Task: estimate the DFT-r2SCAN result for ScZr2Zn (P4mm).
Answer: unscreened Drude plasma energy 3.04 eV, minimum Drude plasma frequency over polarization directions 1.93 eV, lowest-energy plasmon 14.73 eV, −ε′/ε″ (633 nm) 0.13, solar absorptance of an opaque sample 42 % and visible light transmission (VLT) through a 10 nm film 27 %

Task: estimate the DFT-r2SCAN result for MgRuSi (Pnma).
Answer: unscreened Drude plasma energy 3.08 eV, minimum Drude plasma frequency over polarization directions 2.97 eV, lowest-energy plasmon 19.19 eV, −ε′/ε″ (633 nm) 0.21, solar absorptance of an opaque sample 45 % and visible light transmission (VLT) through a 10 nm film 30 %

Q: What does DFT-r2SCAN give for Ru2TaIn (P4/mmm)?
A: The unscreened Drude plasma energy is 2.16 eV, the minimum Drude plasma frequency over polarization directions is 1.33 eV, the lowest-energy plasmon is 16.84 eV, the solar absorptance of an opaque sample is 47 %, the visible light transmission (VLT) through a 10 nm film is 13 % and the width of the photon-energy range with hyperbolic dispersion is 0.00 eV.

Q: What does DFT-r2SCAN give for La2MgCu4Al3 (P-4m2)?
A: The unscreened Drude plasma energy is 3.93 eV, the minimum Drude plasma frequency over polarization directions is 3.23 eV, the lowest-energy plasmon is 12.72 eV, the −ε′/ε″ (633 nm) is 0.46, the solar absorptance of an opaque sample is 36 % and the visible light transmission (VLT) through a 10 nm film is 32 %.

Q: What does r²SCAN+rVV10 give for Y4PtTe3 (Cmmm)?
A: The unscreened Drude plasma energy is 2.41 eV, the minimum Drude plasma frequency over polarization directions is 2.00 eV, the lowest-energy plasmon is 14.92 eV, the solar absorptance of an opaque sample is 62 %, the visible light transmission (VLT) through a 10 nm film is 55 % and the width of the photon-energy range with hyperbolic dispersion is 0.00 eV.

Q: What does DFT-r2SCAN give for DyTl3 (Pm-3m)?
A: The unscreened Drude plasma energy is 6.51 eV, the lowest-energy plasmon is 10.90 eV, the −ε′/ε″ (633 nm) is 1.0, the solar absorptance of an opaque sample is 24 %, the visible light transmission (VLT) through a 10 nm film is 24 % and the interband ε_2 averaged over 800–2500 nm is 49.

Q: What does DFT-r2SCAN give for La4PdN (C2/c)?
A: The unscreened Drude plasma energy is 2.16 eV, the minimum Drude plasma frequency over polarization directions is 2.00 eV, the lowest-energy plasmon is 11.18 eV, the −ε′/ε″ (633 nm) is 0.39, the solar absorptance of an opaque sample is 41 % and the visible light transmission (VLT) through a 10 nm film is 36 %.

Q: What does DFT-r2SCAN give for Zr5CS5 (C2/m)?
A: The unscreened Drude plasma energy is 3.90 eV, the minimum Drude plasma frequency over polarization directions is 1.32 eV, the lowest-energy plasmon is 19.97 eV, the −ε′/ε″ (633 nm) is 0.18, the solar absorptance of an opaque sample is 46 % and the visible light transmission (VLT) through a 10 nm film is 42 %.

Task: estimate the DFT-r2SCAN result for Sr2PtSn6 (P-3m1).
Answer: unscreened Drude plasma energy 4.94 eV, minimum Drude plasma frequency over polarization directions 3.98 eV, lowest-energy plasmon 12.74 eV, −ε′/ε″ (633 nm) 0.22, solar absorptance of an opaque sample 36 % and visible light transmission (VLT) through a 10 nm film 21 %

Q: What does DFT-r2SCAN give for La2Pt4Zn3Al (P-4m2)?
A: The unscreened Drude plasma energy is 4.23 eV, the minimum Drude plasma frequency over polarization directions is 3.51 eV, the lowest-energy plasmon is 12.10 eV, the −ε′/ε″ (633 nm) is 0.49, the solar absorptance of an opaque sample is 37 % and the visible light transmission (VLT) through a 10 nm film is 36 %.

Task: estimate the DFT-r2SCAN result for MgPt2In2 (Pmmn).
Answer: unscreened Drude plasma energy 6.52 eV, minimum Drude plasma frequency over polarization directions 5.67 eV, lowest-energy plasmon 12.70 eV, −ε′/ε″ (633 nm) 1.2, solar absorptance of an opaque sample 28 % and visible light transmission (VLT) through a 10 nm film 44 %

Task: estimate the DFT-r2SCAN result for La5Pt2Ge5 (C2/m).
Answer: unscreened Drude plasma energy 1.94 eV, minimum Drude plasma frequency over polarization directions 1.53 eV, lowest-energy plasmon 13.65 eV, solar absorptance of an opaque sample 48 %, visible light transmission (VLT) through a 10 nm film 29 % and width of the photon-energy range with hyperbolic dispersion 0.00 eV

Task: estimate the DFT-r2SCAN result for SrMg2AuSn (I4mm).
Answer: unscreened Drude plasma energy 4.66 eV, minimum Drude plasma frequency over polarization directions 3.93 eV, lowest-energy plasmon 10.97 eV, solar absorptance of an opaque sample 44 %, visible light transmission (VLT) through a 10 nm film 22 % and width of the photon-energy range with hyperbolic dispersion 0.00 eV

Task: estimate the DFT-r2SCAN result for Sc4RuIr2 (R-3m).
Answer: unscreened Drude plasma energy 2.82 eV, lowest-energy plasmon 11.75 eV, −ε′/ε″ (633 nm) 0.09, solar absorptance of an opaque sample 44 %, visible light transmission (VLT) through a 10 nm film 36 % and width of the photon-energy range with hyperbolic dispersion 0.00 eV

Task: estimate the r²SCAN+rVV10 result for Ca2CuZn (R3m).
Answer: unscreened Drude plasma energy 5.18 eV, minimum Drude plasma frequency over polarization directions 4.88 eV, lowest-energy plasmon 10.10 eV, −ε′/ε″ (633 nm) 2.1, solar absorptance of an opaque sample 23 % and visible light transmission (VLT) through a 10 nm film 57 %

Task: estimate the DFT-r2SCAN result for NiRhPt2 (P4/mmm).
Answer: unscreened Drude plasma energy 6.97 eV, minimum Drude plasma frequency over polarization directions 6.77 eV, −ε′/ε″ (633 nm) 0.91, solar absorptance of an opaque sample 21 %, visible light transmission (VLT) through a 10 nm film 15 % and width of the photon-energy range with hyperbolic dispersion 0.00 eV

Task: estimate the DFT-r2SCAN result for La4Ag3Si (P4/mmm).
Answer: unscreened Drude plasma energy 3.15 eV, minimum Drude plasma frequency over polarization directions 2.24 eV, lowest-energy plasmon 11.24 eV, solar absorptance of an opaque sample 43 %, visible light transmission (VLT) through a 10 nm film 29 % and width of the photon-energy range with hyperbolic dispersion 0.00 eV

Q: What does DFT-r2SCAN give for IrB (P4/nmm)?
A: The unscreened Drude plasma energy is 5.22 eV, the minimum Drude plasma frequency over polarization directions is 3.41 eV, the lowest-energy plasmon is 11.55 eV, the −ε′/ε″ (633 nm) is 0.22, the solar absorptance of an opaque sample is 40 % and the visible light transmission (VLT) through a 10 nm film is 22 %.

Task: estimate the DFT-r2SCAN result for SrIn4 (Cmcm).
Answer: unscreened Drude plasma energy 5.61 eV, minimum Drude plasma frequency over polarization directions 4.79 eV, lowest-energy plasmon 11.07 eV, −ε′/ε″ (633 nm) 1.3, solar absorptance of an opaque sample 22 % and visible light transmission (VLT) through a 10 nm film 24 %

Task: estimate the DFT-r2SCAN result for Nb7Zn6 (R-3m).
Answer: unscreened Drude plasma energy 2.20 eV, minimum Drude plasma frequency over polarization directions 1.87 eV, lowest-energy plasmon 17.74 eV, solar absorptance of an opaque sample 38 %, visible light transmission (VLT) through a 10 nm film 17 % and width of the photon-energy range with hyperbolic dispersion 0.00 eV

Task: estimate the DFT-r2SCAN result for TiRh6Ir (Fm-3m).
Answer: unscreened Drude plasma energy 7.32 eV, lowest-energy plasmon 9.33 eV, −ε′/ε″ (633 nm) 0.79, solar absorptance of an opaque sample 23 %, visible light transmission (VLT) through a 10 nm film 11 % and interband ε_2 averaged over 800–2500 nm 76

Task: estimate the DFT-r2SCAN result for La2NiPd3Ge4 (P-4m2).
Answer: unscreened Drude plasma energy 4.53 eV, minimum Drude plasma frequency over polarization directions 3.13 eV, lowest-energy plasmon 13.34 eV, −ε′/ε″ (633 nm) 0.20, solar absorptance of an opaque sample 41 % and visible light transmission (VLT) through a 10 nm film 36 %

Q: What does DFT-r2SCAN give for Mg4IrZn2 (R-3m)?
A: The unscreened Drude plasma energy is 5.02 eV, the minimum Drude plasma frequency over polarization directions is 3.64 eV, the lowest-energy plasmon is 13.33 eV, the −ε′/ε″ (633 nm) is 0.29, the solar absorptance of an opaque sample is 37 % and the visible light transmission (VLT) through a 10 nm film is 20 %.

Q: What does DFT-r2SCAN give for Zr6Zn5Sn (Immm)?
A: The unscreened Drude plasma energy is 3.18 eV, the minimum Drude plasma frequency over polarization directions is 2.85 eV, the lowest-energy plasmon is 15.31 eV, the solar absorptance of an opaque sample is 44 %, the visible light transmission (VLT) through a 10 nm film is 28 % and the width of the photon-energy range with hyperbolic dispersion is 0.00 eV.